DFT results

Q: What does BLYP give for Ba2Lu2S5 [Ima2] (remark: doubtful: it includes the strain energy of another functional's geometry)?
A: The ΔE_f is -2.28 eV per atom.

Task: estimate the RPA@PBEsol result for L12 VCo3 (remark: doubtful: it includes the strain energy of another functional's geometry).
Answer: ΔE_f -0.08 eV per atom

Task: estimate the SCAN+rVV10 result for CaTiCl6 [R-3].
Answer: ΔE_f -2.18 eV per atom

Task: estimate the PET-OMat-S (machine-learned potential) result for GeSb2Se4 [I-4m2].
Answer: ΔE_f -0.15 eV per atom

Q: What does r2SCAN+rVV10 give for Sn6NO [R-3] (remark: doubtful: it includes the strain energy of another functional's geometry)?
A: The ΔE_f is 0.18 eV per atom.

Q: What does r²SCAN give for Nb2Ga [I4/mmm]?
A: The ΔE_f is -0.24 eV per atom.

Task: estimate the GGA-PBEsol result for CsBe4P3 [P4/mmm].
Answer: ΔE_f -0.38 eV per atom

Q: What does r2SCAN-L give for Ba3Ga4Si2 [C2/m] (remark: doubtful: it includes the strain energy of another functional's geometry)?
A: The ΔE_f is -0.56 eV per atom.

Q: What does r²SCAN give for SrCuMnGe2 [C2] (remark: not the ground state; doubtful)?
A: The ΔE_f is -0.42 eV per atom.

Task: estimate the r²SCAN result for Co3Ni8 [C2/m] (remark: doubtful: it includes the strain energy of another functional's geometry).
Answer: ΔE_f -0.01 eV per atom

When TaSi2 (P6222) is measured, the formation enthalpy is -119 kJ/mol (298 K).
Task: estimate the LAK result for TaSi2 [Pnma] (remark: doubtful: it includes the strain energy of another functional's geometry).
Answer: ΔE_f -0.28 eV per atom

Task: estimate the GGA-PBEsol result for Mg3Hg2Se2Te3 [Imm2].
Answer: ΔE_f -0.59 eV per atom

Task: estimate the vdW-DF3-opt1 result for ZrNb3C2P2 [P3m1].
Answer: ΔE_f -0.98 eV per atom